DFT results

compound	symmetry	case	theory	vacuum work function [eV]
Pd4Si	-	(101) film, about 9 Å thick	HSEsol	4.86
WCr2	P6_3/mmc, hexagonal	(10-10) facet, 12.4 Å film	MS-B86bl	4.30